First-principles data

According to RPBE, strontium fluoride (space group Fm-3m, #225) (fluorite, sheared on the (001) plane in the [110] direction, all other stresses relaxed to zero) (remark: past the first instability in r2SCAN) has a shear stress (true) at 21.9% applied shear strain of 3.58 GPa, a shear stress (true) at 22.8% applied shear strain of 3.59 GPa, a shear stress (true) at 24.5% applied shear strain of 3.56 GPa and a shear stress (true) at 28% applied shear strain of 3.31 GPa.
At the r²SCAN+rVV10 level, the etch step (*O)SiF3 + CF3(g) → *OCF3 + SiF3(g) (CF3• breaking the last Si-O back bond, from the O side; once the site has reacted with 1 HF) on amorphous SiO2 with 4.1 F per nm² (at a site where one Si atom starts bonded to F at 1.56, F at 1.56, F at 1.57, O at 1.60 Å, 1.45 nm² cell) (remark: one patch of a glass that a learned potential made; one site of one small amorphous model; the surface is metastable, as it has a lower form) shows an interatomic O-C distance in the activated complex (bond made by the reaction) of 1.68 Å, an interatomic Si-O distance in the activated complex (bond cleaved by the reaction) of 1.80 Å and a lower bound on ν‡, the imaginary frequency at the saddle point of 579 cm^-1.
At the PBEsol level, barium zirconate (space group Pm-3m, #221) (cubic perovskite, ideal tensile test along [100], cell free to relax under zero stress in the other components) (remark: past the first instability in r2SCAN) shows a true stress at 5% tensile strain of 11.3 GPa, a true stress at 7.5% tensile strain of 14.9 GPa, a true stress at 10% tensile strain of 17.6 GPa, a true stress at 12.5% tensile strain of 19.5 GPa, a true stress at 15% tensile strain of 20.8 GPa and a true stress at 17.5% tensile strain of 21.5 GPa.
According to BEEF-vdW on rev-vdW-DF2 geometries, an ordered monolayer of the thiol C4H10S (R-SH → RS* + H*, R = butyl, H* on a surface anion) on unpassivated (110) face of rutile-structured GeO<sub>2</sub> (remark: not checked against measurements; sensitive to the slab's thickness; a small difference, which magnifies errors) has an energy change per molecule added on taking the packing density from 2.80 to 3.74 per nm² (negative if energy is released) of 0.1 eV.
According to B3LYP-D4/C-PCM, the aqueous cleavage of the Si-N bond of Si(OH)3-NH2 (a cluster model of silicon nitride) by HF2⁻ (4 further explicit waters, etchant at 1 mol/L, associative path) (remark: this method missed its lab check; ωB97M-V's Si-N barriers are far below those from measured etch rates) has a free-energy increase ΔG at 25 °C between the two states identified by ωB97M-V as setting the barrier of 18.6 kJ mol⁻¹.
At the PW6B95-D3(BJ)//ωB97X-D3(BJ) (ωB97X-V for some structures) level, a reaction intermediate of Co(CH<sub>2</sub>CHCH<sub>2</sub>)(CO)<sub>3</sub> + AlH(CH<sub>3</sub>)<sub>2</sub> → CoH(CO)<sub>3</sub> + Al(CH<sub>2</sub>CHCH<sub>2</sub>)(CH<sub>3</sub>)<sub>2</sub> (ligand exchange, gas phase) (singlet state, off-pathway, with both old and new bonds present) (remark: not checked against measurements) shows an enthalpy change from the free reactants at 298 K of -51.3 kJ mol⁻¹.
According to HSE06, Vac<sub>O</sub>-Al<sub>Zr</sub> in ordered Hf<sub>0.5</sub>Zr<sub>0.5</sub>O<sub>2</sub> (space group Pc, #7) (polar orthorhombic phase, Hf and Zr in alternate (001) planes, charge 0, spin 1/2, on the O site with 2 Hf and 2 Zr at a mean 2.19 Å, about C1 symmetry, nucleus: Hf with 6 O at 2.03 to 2.25 Å, 3.44 Å from the atom with the most spin) (remark: hardly checked against measurements for such a metal; the isotropic part lacks core polarization) has an isotropic hyperfine coupling constant of ¹⁷⁷Hf of 13.2 MHz and a ¹⁷⁷Hf anisotropic hyperfine parameter b (A∥ = a + 2b) of 6.09 MHz.
At the PBEsol + non-self-consistent spin-orbit coupling on rescaled r²SCAN geometries level, a free-standing 2.95 nm thick (001) film of niobium arsenide (space group I4<sub>1</sub>md, #109) (asymmetric slab of 20 atomic layers, ordered N adlayer (8.3 atoms/nm²) on the Nb-terminated top surface) shows a DOS at E<sub>F</sub> per conductor atom of 0.244 states/(eV atom).
According to r2SCAN, a Ga atom (bonded to 4 O; 2.39 Å from the defect) at interstitial H (charge -1; as a hydroxyl; nearest metals Zn at 2.3 Å, Ga at 2.4 Å, Ga at 2.5 Å, Zn at 2.6 Å and Ga at 3.3 Å) in gallium zinc oxide (amorphous, 2 Ga per 1 Zn) (remark: not checked against measurements; a learned potential made the glass; it may ionize in a larger cell; metals trap two of the electrons; without the cell's charged background, about 0.2 eV higher per unit of positive charge; with the core hole its sign may differ) has an initial-state Ga 1s binding energy relative to the average for gallium in the defect-free film of -0.11 eV and an initial-state ΔBE(Ga 1s) vs. the same atom without the defect of -0.04 eV.
According to r2SCAN, H<sub>i</sub>-Ta<sub>Mo</sub> in 2H-molybdenum disulfide (space group P6<sub>3</sub>/mmc, #194) (2H polytype, at the measured lattice, charge 0, C2v symmetry, local vibrational mode: the highest of 4) has a mode frequency (harmonic) of 1562 cm^-1 and a harmonic wavenumber with deuterium substituted for the hydrogen atom of the defect of 1108 cm^-1.
At the rev-vdW-DF2 level, an ordered monolayer of the sulfonic acid C6H6O3S (R-SO3H → RSO3* + H*, R = phenyl, H* on a surface anion) on clean monoclinic HfO<sub>2</sub>(001) (coverage 2.53 molecules nm⁻², 2 per surface cell) (remark: this kind of calculation missed its lab check; such changes were mostly too negative; the surface may rebuild to a lower form; includes a rearrangement of the surface) shows a work function change upon coating (vacuum level shift, no band bending) of -0.93 eV.
According to TASK on r²SCAN geometries, Si3Ge (P-4m2) with Tl on 1.04% of the Si sites (3.8×10²⁰ cm⁻³) (ordered alloy, periodic array of neutral dopants, site beside 2 Si and 2 Ge, at the undoped r2SCAN lattice, site symmetry mm2, no spin-orbit coupling) (remark: not checked against measurements; another form is close in energy, and other methods may prefer it) has a doping shift ΔE<sub>v</sub> of the lowest-energy component of the split VB edge of -0.480 eV, a spectral weight in the lowest-energy level arising from valence band edge splitting of 7 %, a change in energy with doping of the next-to-lowest level arising from valence band edge splitting of -0.370 eV, a share of the valence-band-edge spectral weight in the second-lowest split level of 13 %, a third-lowest valence band edge sublevel shift on doping of 0.130 eV and a SW of the third-lowest valence-band-edge sublevel of 42 %.
At the HISS level, interstitial H near the interface of HfO2/SiO2 on Si0.75Ge0.25(001) strained to Si (0.6 Å into the Si0.75Ge0.25 from interface 1, the upper (001) face of Si0.75Ge0.25 against SiO2, bonded to 2 Si at charge +1, bonded to 1 Si at charge -1) (remark: one site in one model; a metastable level in HSE06; the same calculation in HSE06 missed its lab check) shows a Fermi level position above the Si<sub>0.75</sub>Ge<sub>0.25</sub> VBM where the stable charge state changes between +1 and 0 of 0.90 eV.
At the transition-state theory with Eckart tunneling on ωB97M-V//ωB97X-D3(BJ) level, the bimolecular oxidative-addition reaction between Pt(CH<sub>3</sub>)<sub>2</sub>(CO)<sub>2</sub>(g) and Si<sub>2</sub>H<sub>6</sub>(g) producing Pt(SiH<sub>3</sub>)<sub>2</sub>(CH<sub>3</sub>)<sub>2</sub>(CO)<sub>2</sub>(g) (remark: this method missed its lab check on rates; may be far slower at low pressure) shows a log10 P<sub>rxn</sub> (per collision, T = 100 °C, high-pressure limit) of -17.9, a log10 P<sub>rxn</sub> (per collision, T = 200 °C, high-pressure limit) of -15.3, a log10 P<sub>rxn</sub> (per collision, T = 300 °C, high-pressure limit) of -13.6 and a log10 P<sub>rxn</sub> (per collision, T = 400 °C, high-pressure limit) of -12.5.
At the optB88-vdW//rev-vdW-DF2 level, RuH2(PF3)4 adsorbed on Al-terminated RuAl(100) precovered with 14.9 Al per nm² (1.61 nm² cell) (remark: the same calculation in rev-vdW-DF2 missed its lab check on clean surfaces; an adsorbed state may be short-lived; the layer is metastable) shows a ΔE<sub>ads</sub> relative to the clean surface (positive = weaker adsorption) of -0.01 eV.
At the RPBE on rescaled r²SCAN geometries level, a free-standing 1.05 nm diameter [010] nanowire of iridium monosilicide (space group Pnma, #62) (longitudinal transport at 300 K, one 20-atom Ir<sub>10</sub>Si<sub>10</sub> unit per period) (remark: not checked against measurements; functionals differ widely on its moments; its moments gain little, and may vanish with more k-points) shows a ballistic conductance at E − E<sub>F</sub> = -0.2 eV of 4.69 G₀, a ballistic conductance at E − E<sub>F</sub> = -0.1 eV of 4.39 G₀, a ballistic conductance at E − E<sub>F</sub> = +0.1 eV of 6.21 G₀ and a ballistic conductance at E − E<sub>F</sub> = +0.2 eV of 7.29 G₀.